Relaxed structures from a DFT study of Sb on Se's site in free-standing monolayer GaSe

They can include metastable forms and reference structures, such as a clean host or a free molecule. Learned potentials proposed many of the starting structures, and made any amorphous part.

A slab (Ga72SbSe71, charge +1), relaxed in HSE06:
144
Lattice="22.6561 0 0 -11.328 19.6207 0 0 0 21" pbc="T T F"
Se 7.559 2.177 8.106
Se 11.329 2.177 8.1
Se 15.098 2.177 8.107
Se 5.67 5.454 8.107
Se 9.442 5.451 8.097
Se 13.215 5.45 8.098
Se 16.986 5.454 8.109
Se -3.776 8.727 8.107
Se 0 8.719 8.13
Se 3.777 8.728 8.106
Se 7.553 8.722 8.097
Se 11.328 8.72 8.09
Se 15.103 8.722 8.098
Se -5.661 11.992 8.1
Se -1.887 11.989 8.115
Se 1.887 11.989 8.115
Se 5.661 11.992 8.099
Se 9.439 11.989 8.097
Se 13.217 11.989 8.097
Se -7.546 15.256 8.106
Se -3.776 15.262 8.115
Se 0 15.261 8.11
Se 3.777 15.263 8.115
Se 7.546 15.257 8.107
Se 11.328 15.254 8.108
Se -5.665 18.531 8.13
Se -1.889 18.53 8.115
Se 1.89 18.531 8.116
Se 5.666 18.532 8.131
Se 3.792 2.178 8.177
Se 18.865 2.178 8.183
Se -1.894 5.464 8.182
Se 1.894 5.465 8.178
Se -9.43 18.518 8.179
Se 9.431 18.519 8.181
Se 0.001 2.18 8.271
Ga 11.328 6.546 9.25
Ga 9.445 9.808 9.25
Ga 7.562 0.003 9.274
Ga 11.328 0.003 9.264
Ga 15.095 0.004 9.275
Ga 1.933 3.296 9.303
Ga 5.713 3.292 9.281
Ga 9.451 3.275 9.255
Ga 13.206 3.275 9.256
Ga 16.943 3.293 9.284
Ga 20.727 3.294 9.307
Ga 7.566 6.548 9.256
Ga 15.09 6.548 9.257
Ga 0.001 6.569 9.31
Ga 3.82 6.572 9.281
Ga 18.836 6.572 9.283
Ga -1.896 9.817 9.274
Ga 1.896 9.817 9.274
Ga 5.674 9.817 9.254
Ga 13.211 9.808 9.25
Ga 16.983 9.817 9.255
Ga -3.778 13.079 9.264
Ga 0 13.084 9.268
Ga 3.778 13.079 9.264
Ga 7.551 13.069 9.255
Ga 11.328 13.064 9.257
Ga 15.105 13.069 9.255
Ga -5.662 16.34 9.274
Ga -1.885 16.349 9.268
Ga 1.885 16.349 9.268
Ga 5.662 16.34 9.275
Ga 9.435 16.297 9.283
Ga 13.222 16.297 9.282
Ga -7.526 19.607 9.309
Ga 7.527 19.606 9.311
Ga 11.329 19.571 9.305
Ga 7.57 0.002 11.731
Ga 11.328 0.002 11.721
Ga 15.086 0.002 11.732
Ga 5.758 3.295 11.733
Ga 9.463 3.277 11.712
Ga 13.193 3.277 11.713
Ga 16.896 3.296 11.735
Ga 11.328 6.548 11.706
Ga 3.845 6.61 11.733
Ga 7.575 6.553 11.714
Ga 15.081 6.553 11.715
Ga 18.81 6.611 11.735
Ga -1.898 9.825 11.732
Ga 1.899 9.825 11.731
Ga 5.681 9.827 11.712
Ga 9.447 9.806 11.706
Ga 13.209 9.807 11.707
Ga 16.975 9.827 11.713
Ga -3.777 13.08 11.721
Ga 0 13.087 11.723
Ga 3.778 13.08 11.721
Ga 7.546 13.057 11.712
Ga 11.328 13.054 11.715
Ga 15.11 13.057 11.712
Ga -5.656 16.334 11.731
Ga -1.883 16.348 11.723
Ga 1.883 16.348 11.724
Ga 5.657 16.334 11.732
Ga 9.414 16.256 11.734
Ga 13.242 16.256 11.734
Ga 2.104 3.395 11.815
Ga 20.552 3.395 11.822
Ga 0.001 6.577 11.762
Ga 11.328 19.371 11.819
Ga -7.52 19.603 11.761
Ga 7.521 19.602 11.763
Sb 0.001 2.18 12.632
Se 3.898 2.182 12.908
Se 7.602 2.18 12.892
Se 11.328 2.181 12.876
Se 15.053 2.18 12.895
Se 18.757 2.182 12.91
Se 5.696 5.468 12.891
Se 9.451 5.454 12.867
Se 13.205 5.455 12.868
Se 16.96 5.469 12.894
Se -1.951 5.557 12.909
Se 1.951 5.555 12.909
Se 0 8.748 12.898
Se 7.561 8.727 12.867
Se 11.328 8.72 12.866
Se 15.095 8.728 12.868
Se -3.801 8.765 12.894
Se 3.801 8.764 12.893
Se -5.665 11.99 12.876
Se -1.888 11.999 12.88
Se 1.889 11.999 12.88
Se 5.665 11.99 12.875
Se 9.438 11.979 12.867
Se 13.218 11.979 12.867
Se -7.526 15.217 12.893
Se 7.527 15.217 12.894
Se 11.328 15.224 12.892
Se -3.768 15.256 12.88
Se 0 15.261 12.883
Se 3.769 15.256 12.88
Se -9.38 18.424 12.909
Se 9.381 18.423 12.91
Se -5.64 18.517 12.897
Se -1.88 18.527 12.88
Se 1.88 18.526 12.881
Se 5.64 18.517 12.899

A slab (Ga72SbSe71, net moment 1 μB), relaxed in HSE06:
144
Lattice="22.6561 0 0 -11.328 19.6207 0 0 0 21" pbc="T T F"
Se 3.774 2.18 8.138
Se 7.553 2.178 8.083
Se 11.328 2.177 8.071
Se 15.104 2.178 8.083
Se 18.883 2.18 8.139
Se -1.886 5.448 8.139
Se 1.886 5.448 8.138
Se 5.66 5.448 8.092
Se 9.439 5.45 8.07
Se 13.217 5.449 8.07
Se 16.996 5.448 8.092
Se -3.774 8.722 8.083
Se 0 8.709 8.112
Se 3.774 8.722 8.083
Se 7.551 8.72 8.07
Se 11.328 8.72 8.064
Se 15.105 8.72 8.07
Se -5.661 11.992 8.071
Se -1.886 11.988 8.085
Se 1.887 11.988 8.085
Se 5.661 11.992 8.071
Se 9.44 11.992 8.07
Se 13.216 11.992 8.07
Se -7.549 15.261 8.083
Se -3.777 15.263 8.085
Se 0 15.261 8.082
Se 3.778 15.263 8.085
Se 7.55 15.261 8.083
Se 11.328 15.265 8.092
Se -9.441 18.533 8.138
Se -5.674 18.536 8.112
Se -1.891 18.531 8.085
Se 1.891 18.531 8.085
Se 5.674 18.536 8.112
Se 9.441 18.534 8.139
Se 0 2.18 8.289
Ga 7.555 0.003 9.246
Ga 11.328 0.001 9.233
Ga 15.101 0.003 9.246
Ga 9.445 3.271 9.226
Ga 13.212 3.271 9.226
Ga 7.556 6.542 9.229
Ga 11.328 6.542 9.22
Ga 15.1 6.542 9.229
Ga -5.667 9.814 9.226
Ga -1.892 9.812 9.246
Ga 1.892 9.812 9.246
Ga 5.667 9.814 9.226
Ga 9.441 9.81 9.22
Ga 13.215 9.81 9.22
Ga -7.551 13.076 9.226
Ga -3.777 13.08 9.233
Ga 0 13.082 9.237
Ga 3.777 13.08 9.233
Ga 7.551 13.076 9.226
Ga 11.328 13.076 9.229
Ga -5.665 16.347 9.246
Ga 5.665 16.347 9.246
Ga -1.887 16.35 9.237
Ga 1.887 16.35 9.237
Ga 3.777 0 9.288
Ga 18.88 0 9.289
Ga 1.934 3.296 9.343
Ga 5.681 3.273 9.255
Ga 16.975 3.274 9.256
Ga 20.724 3.296 9.345
Ga 0 6.541 9.289
Ga 3.788 6.554 9.255
Ga 18.869 6.554 9.256
Ga 9.434 16.334 9.255
Ga 13.222 16.334 9.255
Ga 11.328 19.569 9.344
Ga 7.564 0.001 11.702
Ga 11.328 0.001 11.69
Ga 15.092 0.001 11.703
Ga 5.721 3.276 11.709
Ga 9.457 3.273 11.682
Ga 13.199 3.273 11.682
Ga 16.934 3.276 11.709
Ga 7.563 6.547 11.685
Ga 11.328 6.544 11.676
Ga 15.093 6.547 11.685
Ga 0 6.551 11.745
Ga 3.809 6.587 11.709
Ga 18.846 6.587 11.709
Ga -1.895 9.82 11.702
Ga 1.895 9.82 11.702
Ga 5.675 9.823 11.682
Ga 9.443 9.809 11.676
Ga 13.213 9.809 11.676
Ga 16.981 9.824 11.682
Ga -3.776 13.08 11.69
Ga 0 13.084 11.692
Ga 3.777 13.08 11.69
Ga 7.546 13.065 11.682
Ga 11.328 13.067 11.685
Ga 15.11 13.065 11.682
Ga -5.659 16.34 11.702
Ga -1.885 16.349 11.692
Ga 1.885 16.349 11.692
Ga 5.659 16.34 11.703
Ga 9.416 16.298 11.709
Ga 13.24 16.298 11.709
Ga -7.542 19.615 11.745
Ga 7.543 19.615 11.745
Ga 2.022 3.347 11.819
Ga 20.635 3.347 11.822
Ga 11.328 19.467 11.821
Se 11.328 2.18 12.843
Se 9.449 5.454 12.834
Se 13.207 5.454 12.834
Se 7.559 8.726 12.834
Se 11.328 8.72 12.83
Se 15.097 8.726 12.834
Se -5.664 11.99 12.843
Se -1.888 12.001 12.848
Se 1.888 12 12.848
Se 5.664 11.99 12.842
Se 9.439 11.981 12.834
Se 13.218 11.981 12.834
Se -3.767 15.255 12.848
Se 0 15.261 12.847
Se 3.768 15.255 12.848
Se -1.879 18.526 12.848
Se 1.879 18.526 12.848
Sb 0.001 2.18 12.936
Se 3.887 2.179 12.906
Se 7.598 2.181 12.858
Se 15.058 2.181 12.858
Se 18.769 2.179 12.906
Se -1.943 5.548 12.906
Se 1.943 5.547 12.906
Se 5.687 5.464 12.853
Se 16.969 5.464 12.853
Se 0 8.747 12.863
Se -3.799 8.76 12.858
Se 3.799 8.76 12.858
Se -7.529 15.221 12.858
Se 7.53 15.221 12.858
Se 11.328 15.234 12.853
Se -9.383 18.435 12.906
Se 9.383 18.435 12.906
Se -5.641 18.517 12.863
Se 5.641 18.517 12.863

A slab (Ga72SbSe71, net moment 1 μB), relaxed in HSE06:
144
Lattice="22.6561 0 0 -11.328 19.6207 0 0 0 21" pbc="T T F"
Se 3.773 2.18 8.141
Se 7.552 2.178 8.086
Se 11.328 2.177 8.074
Se 15.103 2.178 8.086
Se 18.882 2.18 8.142
Se -1.887 5.448 8.142
Se 1.886 5.449 8.141
Se 5.66 5.449 8.094
Se 9.439 5.45 8.073
Se 13.216 5.45 8.073
Se 16.995 5.449 8.094
Se -3.775 8.723 8.086
Se -0.001 8.71 8.114
Se 3.774 8.723 8.086
Se 7.55 8.72 8.073
Se 11.327 8.721 8.067
Se 15.105 8.72 8.073
Se -5.661 11.993 8.074
Se -1.887 11.988 8.089
Se 1.886 11.989 8.089
Se 5.66 11.993 8.074
Se 9.439 11.992 8.073
Se 13.216 11.992 8.073
Se -7.55 15.261 8.086
Se -3.778 15.264 8.089
Se -0.001 15.261 8.085
Se 3.777 15.264 8.089
Se 7.549 15.262 8.086
Se 11.327 15.265 8.094
Se -9.442 18.533 8.141
Se -5.674 18.537 8.114
Se -1.891 18.531 8.089
Se 1.89 18.531 8.089
Se 5.673 18.537 8.114
Se 9.441 18.534 8.141
Se 0 2.181 8.283
Ga 7.554 0.003 9.249
Ga 11.327 0.001 9.236
Ga 15.101 0.003 9.249
Ga 9.444 3.272 9.229
Ga 13.211 3.272 9.229
Ga 7.555 6.543 9.232
Ga 11.327 6.542 9.223
Ga 15.1 6.543 9.232
Ga -5.668 9.814 9.229
Ga -1.893 9.812 9.25
Ga 1.891 9.812 9.249
Ga 5.667 9.814 9.229
Ga 9.441 9.81 9.223
Ga 13.214 9.81 9.223
Ga -7.551 13.076 9.229
Ga -3.778 13.08 9.236
Ga -0.001 13.082 9.24
Ga 3.776 13.08 9.236
Ga 7.55 13.076 9.229
Ga 11.327 13.077 9.232
Ga -5.666 16.347 9.249
Ga 5.664 16.347 9.249
Ga -1.888 16.35 9.24
Ga 1.886 16.351 9.24
Ga 3.777 0 9.291
Ga 18.878 0 9.291
Ga 1.93 3.295 9.345
Ga 5.681 3.274 9.258
Ga 16.974 3.274 9.258
Ga 20.726 3.295 9.345
Ga -0.001 6.542 9.291
Ga 3.787 6.554 9.258
Ga 18.867 6.554 9.258
Ga 9.434 16.334 9.258
Ga 13.221 16.334 9.258
Ga 11.328 19.572 9.345
Ga 7.564 0.001 11.706
Ga 11.328 0.001 11.693
Ga 15.092 0.002 11.706
Ga 5.721 3.276 11.711
Ga 9.456 3.273 11.685
Ga 13.199 3.273 11.685
Ga 16.934 3.276 11.712
Ga 7.563 6.547 11.688
Ga 11.328 6.545 11.679
Ga 15.092 6.547 11.688
Ga 0 6.552 11.747
Ga 3.809 6.588 11.712
Ga 18.846 6.588 11.712
Ga -1.895 9.821 11.706
Ga 1.895 9.821 11.706
Ga 5.674 9.824 11.685
Ga 9.443 9.809 11.679
Ga 13.212 9.809 11.679
Ga 16.981 9.824 11.685
Ga -3.777 13.081 11.693
Ga 0 13.085 11.696
Ga 3.776 13.081 11.693
Ga 7.545 13.065 11.685
Ga 11.328 13.068 11.688
Ga 15.11 13.065 11.685
Ga -5.659 16.34 11.706
Ga -1.885 16.349 11.696
Ga 1.884 16.349 11.696
Ga 5.659 16.34 11.706
Ga 9.416 16.298 11.711
Ga 13.24 16.298 11.711
Ga -7.542 19.615 11.747
Ga 7.542 19.615 11.747
Ga 2.022 3.348 11.821
Ga 20.633 3.348 11.822
Ga 11.328 19.466 11.821
Se 11.328 2.181 12.846
Se 9.448 5.454 12.837
Se 13.207 5.454 12.837
Se 7.559 8.727 12.837
Se 11.328 8.721 12.834
Se 15.096 8.727 12.837
Se -5.665 11.991 12.846
Se 5.664 11.991 12.846
Se 9.438 11.982 12.837
Se 13.217 11.982 12.837
Sb 0 2.18 12.933
Se 3.887 2.179 12.908
Se 7.597 2.181 12.861
Se 15.058 2.181 12.861
Se 18.768 2.179 12.908
Se -1.943 5.548 12.908
Se 1.942 5.548 12.908
Se 5.687 5.464 12.856
Se 16.968 5.464 12.856
Se 0 8.747 12.866
Se -3.8 8.76 12.861
Se 3.799 8.76 12.861
Se -1.889 12.001 12.852
Se 1.888 12.001 12.852
Se -7.53 15.221 12.861
Se 7.529 15.221 12.861
Se 11.328 15.234 12.856
Se -3.768 15.256 12.851
Se 0 15.261 12.851
Se 3.767 15.256 12.851
Se -9.384 18.435 12.908
Se 9.383 18.435 12.908
Se -5.641 18.518 12.866
Se -1.88 18.526 12.851
Se 1.879 18.526 12.851
Se 5.64 18.518 12.866

A slab (Ga72SbSe71, charge -1), relaxed in HSE06:
144
Lattice="22.6561 0 0 -11.328 19.6207 0 0 0 21" pbc="T T F"
Se 11.328 2.178 7.842
Se 9.437 5.449 7.843
Se 13.219 5.449 7.843
Se 7.549 8.719 7.843
Se 11.328 8.721 7.838
Se 15.107 8.718 7.843
Se -5.662 11.992 7.842
Se 5.662 11.992 7.843
Se 9.44 11.994 7.844
Se 13.216 11.994 7.843
Se 0 15.261 7.849
Se 3.752 2.185 7.914
Se 7.547 2.178 7.852
Se 15.109 2.178 7.852
Se 18.904 2.185 7.915
Se -1.88 5.427 7.915
Se 1.881 5.427 7.915
Se 5.656 5.446 7.859
Se 17.001 5.445 7.859
Se -3.771 8.717 7.852
Se 0 8.706 7.875
Se 3.772 8.717 7.853
Se -1.886 11.987 7.852
Se 1.887 11.987 7.853
Se -7.553 15.266 7.852
Se -3.778 15.263 7.852
Se 3.778 15.263 7.853
Se 7.553 15.266 7.853
Se 11.328 15.27 7.859
Se -9.457 18.549 7.914
Se -5.676 18.538 7.875
Se -1.891 18.531 7.852
Se 1.892 18.531 7.853
Se 5.677 18.538 7.876
Se 9.457 18.549 7.915
Se 0 2.18 7.992
Ga 7.547 0.002 9.011
Ga 11.328 0 8.999
Ga 15.11 0.002 9.012
Ga 5.657 3.265 9.023
Ga 9.437 3.267 8.995
Ga 13.219 3.267 8.995
Ga 16.999 3.265 9.023
Ga -3.768 6.537 9.023
Ga 3.769 6.537 9.024
Ga 7.544 6.536 8.999
Ga 11.328 6.538 8.991
Ga 15.112 6.536 8.999
Ga -5.659 9.81 8.995
Ga -1.887 9.804 9.012
Ga 1.887 9.805 9.013
Ga 5.66 9.81 8.996
Ga 9.439 9.811 8.991
Ga 13.218 9.811 8.991
Ga -7.55 13.085 8.995
Ga -3.776 13.08 8.999
Ga 0 13.079 9.002
Ga 3.776 13.081 9
Ga 7.55 13.085 8.996
Ga 11.328 13.09 8.999
Ga -9.439 16.359 9.023
Ga -5.669 16.354 9.011
Ga -1.889 16.351 9.002
Ga 1.889 16.351 9.002
Ga 5.669 16.354 9.013
Ga 9.439 16.359 9.024
Ga 3.766 0.006 9.06
Ga 18.891 0.006 9.06
Ga 0 6.528 9.06
Ga 0 -0.001 9.171
Ga -1.889 3.271 9.171
Ga 1.889 3.271 9.17
Ga 11.328 6.54 11.446
Ga 9.44 9.811 11.447
Ga 13.217 9.811 11.446
Ga 3.774 0.002 11.517
Ga 7.555 0.001 11.468
Ga 11.328 -0.001 11.455
Ga 15.101 0.001 11.469
Ga 18.883 0.002 11.518
Ga 5.679 3.262 11.476
Ga 9.446 3.267 11.45
Ga 13.21 3.267 11.451
Ga 16.978 3.262 11.476
Ga 0 6.537 11.517
Ga 7.548 6.538 11.455
Ga 15.109 6.538 11.454
Ga -3.776 6.557 11.476
Ga 3.776 6.557 11.476
Ga -5.664 9.817 11.45
Ga -1.89 9.813 11.469
Ga 1.89 9.813 11.469
Ga 5.664 9.817 11.451
Ga -7.546 13.077 11.45
Ga -3.775 13.081 11.455
Ga 0 13.082 11.458
Ga 3.775 13.081 11.456
Ga 7.546 13.077 11.452
Ga 11.328 13.086 11.455
Ga -9.425 16.342 11.476
Ga -5.663 16.348 11.468
Ga -1.887 16.35 11.457
Ga 1.887 16.35 11.458
Ga 5.663 16.348 11.47
Ga 9.426 16.342 11.477
Ga 0 0.067 11.642
Ga -1.83 3.237 11.642
Ga 1.83 3.236 11.642
Se 7.584 2.18 12.619
Se 11.328 2.18 12.606
Se 15.072 2.18 12.619
Se 5.676 5.457 12.617
Se 9.445 5.451 12.599
Se 13.211 5.451 12.599
Se 16.981 5.457 12.617
Se -3.792 8.748 12.619
Se 0 8.749 12.63
Se 3.792 8.748 12.62
Se 7.556 8.724 12.6
Se 11.328 8.72 12.597
Se 15.101 8.724 12.599
Se -5.663 11.991 12.606
Se -1.888 12 12.611
Se 1.888 12 12.612
Se 5.664 11.991 12.607
Se 9.439 11.986 12.6
Se 13.218 11.986 12.599
Se -7.536 15.233 12.619
Se 7.536 15.233 12.62
Se 11.328 15.247 12.617
Se -3.768 15.256 12.611
Se 0 15.261 12.61
Se 3.768 15.256 12.612
Se -5.639 18.517 12.629
Se -1.88 18.527 12.611
Se 1.88 18.527 12.611
Se 5.64 18.517 12.63
Se 3.854 2.177 12.662
Se 18.802 2.177 12.663
Se -1.924 5.519 12.663
Se 1.924 5.519 12.662
Se -9.398 18.465 12.662
Se 9.399 18.465 12.663
Sb 0 2.18 13.162

A slab (Ga72SbSe71, charge +1), relaxed in rev-vdW-DF2:
144
Lattice="22.7553 0 0 -11.3777 19.7067 0 0 0 21" pbc="T T F"
Se 3.848 2.166 8.003
Se 7.611 2.186 8.047
Se 11.378 2.186 8.044
Se 15.144 2.186 8.047
Se 18.908 2.166 8.003
Se -1.904 5.533 8.003
Se 1.904 5.533 8.003
Se 9.485 5.476 8.041
Se 13.271 5.476 8.042
Se -3.803 8.782 8.047
Se 3.803 8.782 8.047
Se 7.588 8.76 8.042
Se 11.378 8.758 8.041
Se 15.167 8.76 8.042
Se -5.686 12.044 8.044
Se 5.686 12.044 8.044
Se 9.481 12.039 8.042
Se 13.274 12.039 8.042
Se -7.57 15.306 8.047
Se 7.57 15.306 8.047
Se -9.433 18.576 8.003
Se 9.434 18.576 8.003
Se 5.688 5.473 8.087
Se 17.067 5.473 8.087
Se 0 8.745 8.102
Se -1.894 12.044 8.054
Se 1.894 12.044 8.054
Se -3.79 15.328 8.054
Se 0 15.327 8.054
Se 3.79 15.329 8.054
Se 11.378 15.328 8.087
Se -5.701 18.618 8.102
Se -1.896 18.608 8.054
Se 1.896 18.608 8.054
Se 5.701 18.618 8.102
Ga 7.604 0.004 9.244
Ga 11.378 0 9.234
Ga 15.152 0.004 9.244
Se 0 2.19 9.219
Ga 5.738 3.268 9.24
Ga 9.5 3.293 9.23
Ga 13.256 3.293 9.23
Ga 17.017 3.268 9.24
Ga -3.803 6.619 9.24
Ga 3.803 6.619 9.24
Ga 7.606 6.58 9.232
Ga 11.378 6.573 9.225
Ga 15.15 6.581 9.233
Ga -1.909 9.867 9.245
Ga 1.909 9.867 9.245
Ga 5.706 9.865 9.23
Ga 9.486 9.851 9.225
Ga 13.27 9.851 9.225
Ga 17.05 9.865 9.23
Ga -3.793 13.137 9.234
Ga 0 13.141 9.237
Ga 3.793 13.137 9.234
Ga 7.584 13.117 9.23
Ga 11.378 13.114 9.233
Ga 15.172 13.117 9.23
Ga -9.443 16.388 9.239
Ga -5.683 16.404 9.244
Ga -1.893 16.42 9.237
Ga 1.893 16.42 9.237
Ga 5.683 16.404 9.245
Ga 9.443 16.388 9.24
Ga 3.778 0.009 9.267
Ga 18.978 0.009 9.267
Ga 2.291 3.512 9.322
Ga 20.464 3.512 9.322
Ga 0 6.551 9.267
Ga 11.378 19.251 9.322
Ga 3.783 0.005 11.74
Ga 7.609 0.003 11.7
Ga 11.378 -0.001 11.694
Ga 15.146 0.004 11.7
Ga 18.973 0.005 11.74
Ga 5.761 3.27 11.711
Ga 9.507 3.293 11.687
Ga 13.248 3.293 11.687
Ga 16.995 3.27 11.711
Ga -3.816 6.638 11.711
Ga 0 6.557 11.74
Ga 3.816 6.637 11.711
Ga 7.61 6.583 11.688
Ga 11.378 6.575 11.685
Ga 15.145 6.583 11.688
Ga -1.911 9.872 11.701
Ga 1.912 9.872 11.701
Ga 5.71 9.871 11.687
Ga 9.487 9.85 11.685
Ga 13.269 9.85 11.685
Ga 17.046 9.871 11.687
Ga -3.792 13.138 11.694
Ga 0 13.143 11.695
Ga 3.793 13.138 11.694
Ga 7.58 13.111 11.687
Ga 11.378 13.109 11.688
Ga 15.175 13.111 11.687
Ga -9.434 16.367 11.711
Ga -5.68 16.399 11.7
Ga -1.891 16.419 11.695
Ga 1.892 16.419 11.695
Ga 5.68 16.399 11.701
Ga 9.434 16.367 11.711
Ga 2.295 3.514 11.772
Ga 20.46 3.514 11.772
Ga 11.378 19.247 11.772
Sb 0 2.19 11.867
Se 7.64 2.189 12.89
Se 11.378 2.188 12.877
Se 15.116 2.189 12.891
Se 5.704 5.482 12.853
Se 9.49 5.477 12.873
Se 13.265 5.477 12.873
Se 17.051 5.482 12.853
Se -3.819 8.805 12.891
Se 0 8.77 12.862
Se 3.82 8.805 12.891
Se 7.593 8.764 12.873
Se 11.378 8.758 12.868
Se 15.163 8.764 12.873
Se -5.688 12.043 12.877
Se 5.688 12.043 12.877
Se 9.48 12.033 12.873
Se 13.275 12.033 12.873
Se -1.895 12.052 12.881
Se 1.895 12.052 12.881
Se -7.558 15.28 12.89
Se -3.783 15.324 12.881
Se 0 15.327 12.878
Se 3.784 15.324 12.881
Se 7.558 15.28 12.891
Se 11.378 15.31 12.853
Se -5.678 18.606 12.862
Se -1.889 18.605 12.881
Se 1.889 18.605 12.881
Se 5.679 18.606 12.862
Se 3.922 2.171 12.997
Se 18.833 2.171 12.997
Se -1.945 5.595 12.997
Se 1.945 5.595 12.997
Se -9.401 18.509 12.997
Se 9.401 18.509 12.997

A slab (Ga72SbSe71, net moment 1 μB), relaxed in rev-vdW-DF2:
144
Lattice="22.7553 0 0 -11.3777 19.7067 0 0 0 21" pbc="T T F"
Se 7.586 2.187 7.982
Se 11.378 2.186 7.972
Se 15.17 2.187 7.981
Se 5.687 5.473 7.987
Se 9.481 5.473 7.97
Se 13.275 5.474 7.97
Se 17.069 5.473 7.987
Se 0 8.749 8.01
Se -3.79 8.761 7.982
Se 3.791 8.761 7.983
Se 7.584 8.758 7.97
Se 11.378 8.759 7.963
Se 15.172 8.758 7.97
Se -5.685 12.045 7.971
Se -1.894 12.04 7.987
Se 1.895 12.04 7.987
Se 5.686 12.045 7.971
Se 9.481 12.044 7.969
Se 13.274 12.044 7.969
Se -7.581 15.328 7.981
Se -3.794 15.33 7.986
Se 0 15.327 7.982
Se 3.794 15.33 7.986
Se 7.582 15.328 7.981
Se 11.378 15.33 7.985
Se -5.697 18.617 8.008
Se -1.899 18.612 7.986
Se 1.9 18.612 7.986
Se 5.697 18.617 8.008
Se 3.789 2.191 8.057
Se 18.968 2.192 8.059
Se -1.895 5.47 8.059
Se 1.896 5.47 8.058
Se -9.486 18.616 8.059
Se 9.486 18.616 8.059
Se 0.001 2.19 8.206
Ga 11.378 6.571 9.146
Ga 9.483 9.852 9.145
Ga 13.273 9.852 9.145
Ga 7.588 0.003 9.173
Ga 11.378 0.002 9.159
Ga 15.168 0.003 9.172
Ga 5.713 3.293 9.184
Ga 9.486 3.286 9.152
Ga 13.27 3.286 9.152
Ga 17.042 3.293 9.183
Ga 0 6.579 9.222
Ga 3.812 6.586 9.184
Ga 7.589 6.571 9.155
Ga 15.167 6.571 9.154
Ga 18.943 6.586 9.184
Ga -5.692 9.857 9.152
Ga -1.9 9.854 9.174
Ga 1.901 9.855 9.174
Ga 5.692 9.857 9.152
Ga -7.584 13.134 9.151
Ga -3.793 13.137 9.159
Ga 0 13.139 9.164
Ga 3.794 13.137 9.159
Ga 7.584 13.134 9.151
Ga 11.378 13.134 9.153
Ga -5.69 16.419 9.172
Ga -1.895 16.422 9.163
Ga 1.895 16.422 9.163
Ga 5.69 16.419 9.172
Ga 9.477 16.397 9.182
Ga 13.279 16.397 9.182
Ga -7.576 19.702 9.221
Ga 7.577 19.702 9.221
Ga 1.938 3.309 9.293
Ga 20.819 3.309 9.295
Ga 11.378 19.662 9.297
Ga 7.597 0.001 11.631
Ga 11.378 0.001 11.617
Ga 15.159 0.001 11.631
Ga 5.748 3.294 11.637
Ga 9.497 3.287 11.61
Ga 13.258 3.287 11.609
Ga 17.007 3.294 11.636
Ga 3.83 6.616 11.638
Ga 7.596 6.575 11.613
Ga 11.378 6.573 11.603
Ga 15.16 6.575 11.613
Ga 18.925 6.616 11.637
Ga -5.698 9.866 11.609
Ga -1.903 9.863 11.632
Ga 1.903 9.863 11.632
Ga 5.699 9.866 11.61
Ga 9.485 9.851 11.603
Ga 13.271 9.851 11.603
Ga -7.579 13.123 11.608
Ga -3.793 13.138 11.618
Ga 0 13.142 11.621
Ga 3.793 13.138 11.618
Ga 7.579 13.123 11.609
Ga 11.378 13.125 11.612
Ga -5.684 16.412 11.631
Ga -1.892 16.42 11.621
Ga 1.893 16.42 11.62
Ga 5.684 16.412 11.63
Ga 9.46 16.365 11.635
Ga 13.296 16.365 11.635
Ga 0 6.587 11.679
Ga -7.568 19.698 11.678
Ga 7.569 19.698 11.678
Ga 1.973 3.329 11.783
Ga 20.783 3.329 11.786
Ga 11.378 19.619 11.789
Se 3.905 2.19 12.849
Se 7.631 2.19 12.813
Se 11.378 2.19 12.796
Se 15.125 2.19 12.813
Se 18.85 2.189 12.848
Se 5.714 5.489 12.811
Se 9.491 5.477 12.787
Se 13.265 5.477 12.787
Se 17.042 5.488 12.811
Se -1.953 5.572 12.849
Se 1.953 5.571 12.85
Se -3.816 8.798 12.813
Se 0 8.791 12.824
Se 3.816 8.798 12.813
Se 7.593 8.765 12.787
Se 11.378 8.759 12.784
Se 15.163 8.765 12.787
Se -5.689 12.043 12.795
Se 5.69 12.043 12.795
Se 9.48 12.034 12.786
Se 13.276 12.034 12.786
Se -1.897 12.053 12.802
Se 1.897 12.054 12.802
Se -7.562 15.287 12.812
Se -3.784 15.322 12.802
Se 0 15.328 12.803
Se 3.784 15.322 12.801
Se 7.563 15.288 12.812
Se 11.378 15.299 12.81
Se -9.424 18.513 12.847
Se 9.425 18.513 12.847
Se -5.661 18.596 12.823
Se -1.887 18.607 12.802
Se 1.888 18.607 12.801
Se 5.661 18.596 12.822
Sb 0.001 2.191 13.037
